Computed values

1. HBr adsorbed on Si(111), with one F on each top Si atom, coverage 0.87 per nm², intact: r2SCAN+rVV10 (remark: an idealized termination) smallest interatomic distance between non-bonded adsorbate Br and surface F atoms 3.22 Å, largest change in d(Br–H) from the free to the adsorbed molecule 0.001 Å
2. a 6-layer stack of WSe2 in AbA BcB CaC AbA CaC AbA stacking, sites lettered from the bottom, anions in capitals: HSE06 on r2SCAN+rVV10 geometries (remark: not checked against measurements) Γ-point valence band edge referenced to the upper vacuum level -5.259 eV, layer-projected weight of the valence band maximum (VBM) on layer 1 from the bottom 1 %, layer-projected weight of the valence band maximum (VBM) on layer 2 from the bottom 7 %, layer-projected weight of the valence band maximum (VBM) on layer 3 from the bottom 24 %, layer-projected weight of the valence band maximum (VBM) on layer 4 from the bottom 39 %, layer-projected weight of the valence band maximum (VBM) on layer 5 from the bottom 24 %
3. extra germanium atom in sp² amorphous BN, defect charge 0, ensemble average over cells: HSE06 on r2SCAN geometries (remark: not checked against measurements; the glass is a bond-switching model; the guest binds to a flaw of the glass in some cells; a lower path may be missing; the glass settles at the lowest site, which raises the barrier; may be too low, as a lower state was found) activation barrier for moving 10 Å from the ground-state site 3.88 eV
4. β-ZrF4(100), ligand transfer F* + Al(CH3)2(OCH3) → OCH3* + AlF(CH3)2, which hands OCH3 to a top Zr atom (originally bonded to 6 F), 1.54 nm² cell: r2SCAN+rVV10 (remark: this method missed its lab check on barriers; a higher saddle may lie on the way; a lower path may exist) reaction barrier with respect to the adsorbed reactant 0.38 eV, ETS relative to the separated reactants -2.09 eV, reverse barrier from the adsorbed products 0.44 eV
5. amorphous gallium zinc oxide with an atomic Ga:Zn ratio of 5:1, O atom (bonded to 3 Ga; 2.80 Å from the defect) at an O vacancy holding two H (charge +2; as one H on metal and a hydroxyl; the missing O was bonded to 3 Ga; nearest metals Ga at 1.8 Å, Ga at 1.8 Å, Ga at 2.5 Å, Ga at 3.3 Å and Ga at 3.4 Å): HSE06 on r2SCAN geometries (remark: such values missed their lab check; a learned potential made the glass) ¹⁷O quadrupole coupling constant (C_Q) 6.32 MHz
6. corundum (aluminum oxide), V_O-F_O, total magnetic moment 1 μB for q = 0 and 0 μB for q = -1: HISS (remark: such barriers missed their lab check, and real ones can be far lower) classical electron capture barrier at charge 0 from the configuration coordinate diagram 0.01 eV, non-radiative electron-capture barrier by Marcus theory, starting from charge state 0 0.01 eV
7. tetragonal (P42/nmc) Hf0.25Zr0.75O2 with Ti on 3.12% of the cation sites, stress-free, one quasi-random Zr24Hf7TiO64 cell: DFT-HSE06 (remark: not checked against measurements) calculated E_gap (counting any defect levels) 5.31 eV
8. amorphous gallium zinc oxide with an atomic Ga:Zn ratio of 2:1, O atom (bonded to 3 Ga and 1 Zn; 3.31 Å from the defect) at an O vacancy (charge +2; the missing O was bonded to 2 Ga and 1 Zn; nearest metals Ga at 1.9 Å, Ga at 2.2 Å, Zn at 2.5 Å, Ga at 3.4 Å and Ga at 3.5 Å): DFT-r2SCAN (remark: such values missed their lab check; a learned potential made the glass) ¹⁷O quadrupole coupling constant (C_Q) 2.31 MHz, EFG asymmetry parameter η 0.89
9. gas-phase ligand-exchange reaction SiH₂I₂ + Al(CH₃)₂Cl → SiHClI₂ + AlH(CH₃)₂: transition-state theory with Eckart tunneling on ωB97M-V//ωB97X-D3(BJ) (remark: not checked against measurements) log10 k_HPL at 100 °C (k in cm³/molecule/s) -26.7, log10 k_HPL at 200 °C (k in cm³/molecule/s) -24.3, log10 k_HPL at 300 °C (k in cm³/molecule/s) -22.7, log10 k_HPL at 400 °C (k in cm³/molecule/s) -21.6
10. S in place of one Si atom in the top plane of the Ni/Si-terminated NiSi(010) surface, axes b < a < c: r2SCAN+rVV10 on rescaled rev-vdW-DF2 geometries (remark: the same calculation in rev-vdW-DF2 missed its lab check on pure metals) energy to replace one silicon atom with sulfur, using gaseous H₂S minus H₂ as the source and solid silicon as the sink -0.84 eV, energy of segregation from the corresponding site 5.0 Å deep to this site (negative if favorable) -1.84 eV
11. SiHCl₃(ads) → SiCl₃(ads) + H(ads) on Si-terminated NbSi₂(10-12), CH₃-precovered at 7.8 nm⁻², cell cross-section 1.53 nm^2: optB88-vdW//rev-vdW-DF2 (remark: the same calculation in rev-vdW-DF2 missed its lab check on clean surfaces' barriers; the surface itself rearranges; the layer rearranges into a higher form than its reference, and a lower one may exist; may include a further rebuilding of the surface; the saddle is mainly another motion than the bond's breaking) energy barrier for the surface reaction from the adsorbed initial state 1.25 eV, transition-state energy relative to the gas-phase reactant 0.74 eV
12. Zn₂SnO₄ (P₄₁₂₂) doped to 1.5×10²¹ cm⁻³ with Mo on the Zn sublattice (6.25% of sites), periodically repeated neutral dopants, site with 6 O neighbors, r2SCAN lattice constants of the pristine host, no SOC: TASK on r2SCAN geometries (remark: not checked against measurements) mean energy of the minority-spin Mo d level in the conduction band above the valence band edge 5.53 eV, minority-spin Mo d conduction-band level bottom above the VBM 4.95 eV, upper band edge of the Mo d level (minority spin) in the CB above the VB edge 5.98 eV, electron filling of the minority-spin molybdenum d level within the conduction band 0.0 %, on-site Mo contribution to the minority-channel Mo d state in the conduction band 62 %